Simulation summary

formula  space group  system  method  result
V3Mo  Fm-3m  W substituting for Mo, 1 in 8  DFT (r2SCAN)  lattice constant a 6.041 Å; mean distance from the doped site to its 8 nearest neighbours 2.624 Å; change in volume per atom 0.089 %
La$_2$Mg$_2$Sb$_2$O  I4/mmm  -  DFT (r2SCAN)  lattice constant a 4.500 Å; lattice constant c 16.23 Å; density 5.921 g/cm³; mean distance to the nearest neighbour 2.603 Å; mean distance from Sb to its 9 nearest neighbours 3.173 Å
GaIn$_2$N$_3$  P$\bar{4}$m2  -  DFT (r2SCAN)  lattice constant a 3.402 Å; lattice constant c 14.60 Å
AlIn$_5$P$_5$As  Cm  carbon replacing phosphorus (site 1 of 5), on 1 of 15 sublattice sites  DFT (r2SCAN)  lattice constant a 13.63 Å; lattice constant b 4.075 Å; lattice constant c 11.71 Å; mean distance from the doped site to its 4 nearest neighbours 2.132 Å; change in volume per atom -2.760 %
Bi$_2$IrSc$_4$  C2/c  copper replacing iridium, on 1 of 4 sublattice sites  DFT (r2SCAN)  lattice constant a 12.41 Å; lattice constant b 11.13 Å; lattice constant c 5.490 Å; mean distance from the doped site to its 10 nearest neighbours 2.754 Å; change in volume per atom -0.870 %
IrNb$_3$  Pm$\bar{3}$n  gallium replacing iridium, 25% Ga-doped  DFT (r2SCAN)  lattice constant a 5.149 Å; mean distance from the doped site to its 12 nearest neighbours 2.882 Å; change in volume per atom 0.037 %
Pt$_3$Ti$_5$  P$\bar{4}$m2  cobalt replacing platinum (12-fold site), on 1 of 12 sublattice sites  DFT (r2SCAN)  lattice constant a 4.943 Å; lattice constant c 5.050 Å; mean distance from the doped site to its 12 nearest neighbours 2.739 Å; change in volume per atom -0.994 %
NiFe$_3$Zr$_3$Ge$_2$  P31m  -  DFT (r2SCAN)  lattice constant a 6.725 Å; lattice constant c 3.679 Å